Calculated properties

Calculations on a near-interface Sb_Si defect on a Si DB site (three N neighbors) in the SiO2/Si3N4 stack (distance from interface 1 into the amorphous Si3N4: 2.0 Å) with r2SCAN (remark: one site in one model; the glass itself may hold the carrier; the defect moves or rebonds away from this site; the same calculation in HSE06 missed its lab check) yield a transition level above valence band of amorphous Si3N4 (0/-2) of 3.01 eV.